Computed values

Within HSE06 ΔSCF on r²SCAN geometries, an O atom (neighbours Ga at 1.86 Å (which has 4 O), Ga at 1.92 Å (5 O), In at 2.09 Å (4 O); 2.96 Å from the defect) at an O vacancy holding one H (charge +1; as H on metal; the missing O was bonded to 2 In and 2 Zn; nearest metals Zn at 1.7 Å, In at 2.3 Å, Zn at 2.4 Å, In at 2.8 Å and Zn at 4.3 Å) in amorphous InGaZnO4 of low density (5.24 g/cm³) (remark: not checked against measurements; a learned potential made the glass; includes a lasting rearrangement of the glass; without the cell's charged background, about 0.2 eV higher per unit of positive charge) is found to have an O 1s core-level shift (CLS) from the mean O binding energy in the pristine film of -0.26 eV.